Simulation summary

With r2SCAN, we obtain for monoclinic CoGe [C2/m] a bare Drude plasma energy of 4.43 eV, a smallest eigenvalue of the unscreened plasma frequency tensor of 2.45 eV, a lowest plasmon energy ħω_pl of 19.92 eV, a fraction of incident sunlight absorbed by an opaque specimen of 47 %, a fraction of daylight transmitted by a 10-nm-thick film of 31 % and a spectral width of the hyperbolic regime of 0.00 eV.
Calculations on Mg5Cu6Zn [Immm] with r2SCAN yield a bare Drude plasma energy of 7.33 eV, a smallest eigenvalue of the unscreened plasma frequency tensor of 6.65 eV, a lowest plasmon energy ħω_pl of 12.29 eV, a localised surface plasmon Q factor (−ε_1/ε_2) for 633 nm light of 0.51, a fraction of incident sunlight absorbed by an opaque specimen of 20 % and a fraction of daylight transmitted by a 10-nm-thick film of 19 %.
Calculations on CaAg3In2 [P63/mmc] with r2SCAN yield a bare Drude plasma energy of 5.81 eV, a smallest eigenvalue of the unscreened plasma frequency tensor of 5.44 eV, a lowest plasmon energy ħω_pl of 10.02 eV, a localised surface plasmon Q factor (−ε_1/ε_2) for 633 nm light of 0.48, a fraction of incident sunlight absorbed by an opaque specimen of 28 % and a fraction of daylight transmitted by a 10-nm-thick film of 19 %.
With r2SCAN, we obtain for PaPtBe [P63/mmc] a bare Drude plasma energy of 3.52 eV, a smallest eigenvalue of the unscreened plasma frequency tensor of 2.40 eV, a lowest plasmon energy ħω_pl of 14.42 eV, a localised surface plasmon Q factor (−ε_1/ε_2) for 633 nm light of 0.06, a fraction of incident sunlight absorbed by an opaque specimen of 43 % and a fraction of daylight transmitted by a 10-nm-thick film of 23 %.
Calculations on SrRu2C2 [Fddd] with r2SCAN yield a bare Drude plasma energy of 2.63 eV, a smallest eigenvalue of the unscreened plasma frequency tensor of 2.00 eV, a lowest plasmon energy ħω_pl of 14.21 eV, a fraction of incident sunlight absorbed by an opaque specimen of 52 %, a fraction of daylight transmitted by a 10-nm-thick film of 24 % and a spectral width of the hyperbolic regime of 0.00 eV.
With r2SCAN, we obtain for Rh2AgB [R3m] a bare Drude plasma energy of 6.06 eV, a smallest eigenvalue of the unscreened plasma frequency tensor of 5.66 eV, a lowest plasmon energy ħω_pl of 12.19 eV, a localised surface plasmon Q factor (−ε_1/ε_2) for 633 nm light of 0.46, a fraction of incident sunlight absorbed by an opaque specimen of 35 % and a fraction of daylight transmitted by a 10-nm-thick film of 32 %.
Calculations on Ta4Ir2N [Fd-3m] with r2SCAN yield a bare Drude plasma energy of 2.63 eV, a lowest plasmon energy ħω_pl of 23.25 eV, a localised surface plasmon Q factor (−ε_1/ε_2) for 633 nm light of 0.22, a fraction of incident sunlight absorbed by an opaque specimen of 39 %, a fraction of daylight transmitted by a 10-nm-thick film of 25 % and an average interband contribution to Im(ε) in the 800–2500 nm range of 56.
With r2SCAN, we obtain for Ag3Zn2Ga [Cmcm] a bare Drude plasma energy of 6.13 eV, a smallest eigenvalue of the unscreened plasma frequency tensor of 5.99 eV, a lowest plasmon energy ħω_pl of 10.12 eV, a localised surface plasmon Q factor (−ε_1/ε_2) for 633 nm light of 1.2, a fraction of incident sunlight absorbed by an opaque specimen of 20 % and a fraction of daylight transmitted by a 10-nm-thick film of 18 %.
Calculations on Ta4CoCu [P4/mcc] with r2SCAN yield a bare Drude plasma energy of 3.29 eV, a smallest eigenvalue of the unscreened plasma frequency tensor of 3.08 eV, a lowest plasmon energy ħω_pl of 8.84 eV, a fraction of incident sunlight absorbed by an opaque specimen of 40 %, a fraction of daylight transmitted by a 10-nm-thick film of 18 % and a spectral width of the hyperbolic regime of 0.00 eV.
With r2SCAN, we obtain for Ba2Zn5Al3 [P-4m2] a bare Drude plasma energy of 4.38 eV, a smallest eigenvalue of the unscreened plasma frequency tensor of 3.55 eV, a lowest plasmon energy ħω_pl of 11.21 eV, a localised surface plasmon Q factor (−ε_1/ε_2) for 633 nm light of 0.16, a fraction of incident sunlight absorbed by an opaque specimen of 37 % and a fraction of daylight transmitted by a 10-nm-thick film of 23 %.
Calculations on Y4P3Se [I4/mmm] with r2SCAN yield a bare Drude plasma energy of 3.90 eV, a smallest eigenvalue of the unscreened plasma frequency tensor of 3.74 eV, a lowest plasmon energy ħω_pl of 1.24 eV, a transparency window width above the plasmon energy of 0.35 eV, a fraction of incident sunlight absorbed by an opaque specimen of 62 % and a fraction of daylight transmitted by a 10-nm-thick film of 53 %.
Calculations on Sc2CuGa9 [P4/mmm] with r2SCAN yield a bare Drude plasma energy of 5.54 eV, a smallest eigenvalue of the unscreened plasma frequency tensor of 4.61 eV, a lowest plasmon energy ħω_pl of 14.41 eV, a localised surface plasmon Q factor (−ε_1/ε_2) for 633 nm light of 0.57, a fraction of incident sunlight absorbed by an opaque specimen of 26 % and a fraction of daylight transmitted by a 10-nm-thick film of 10 %.
Calculations on MgRh5Ga4 [P4/mmm] with r2SCAN yield a bare Drude plasma energy of 4.39 eV, a smallest eigenvalue of the unscreened plasma frequency tensor of 3.63 eV, a lowest plasmon energy ħω_pl of 19.19 eV, a fraction of incident sunlight absorbed by an opaque specimen of 47 %, a fraction of daylight transmitted by a 10-nm-thick film of 25 % and a spectral width of the hyperbolic regime of 0.00 eV.
Calculations on Ta15W [Pm-3m] with r2SCAN yield a bare Drude plasma energy of 7.96 eV, a lowest plasmon energy ħω_pl of 22.12 eV, a localised surface plasmon Q factor (−ε_1/ε_2) for 633 nm light of 0.42, a fraction of incident sunlight absorbed by an opaque specimen of 33 %, a fraction of daylight transmitted by a 10-nm-thick film of 42 % and an average interband contribution to Im(ε) in the 800–2500 nm range of 8.4.
Calculations on La2RhPt6B [R-3m] with r2SCAN yield a bare Drude plasma energy of 3.70 eV, a localised surface plasmon Q factor (−ε_1/ε_2) for 633 nm light of 0.02, a fraction of incident sunlight absorbed by an opaque specimen of 40 %, a fraction of daylight transmitted by a 10-nm-thick film of 22 %, a spectral width of the hyperbolic regime of 0.00 eV and an average interband contribution to Im(ε) in the 800–2500 nm range of 43.
Calculations on La2RuPd3Ge4 [P-4m2] with r2SCAN yield a bare Drude plasma energy of 3.93 eV, a smallest eigenvalue of the unscreened plasma frequency tensor of 1.69 eV, a lowest plasmon energy ħω_pl of 13.52 eV, a localised surface plasmon Q factor (−ε_1/ε_2) for 633 nm light of 0.21, a fraction of incident sunlight absorbed by an opaque specimen of 43 % and a fraction of daylight transmitted by a 10-nm-thick film of 31 %.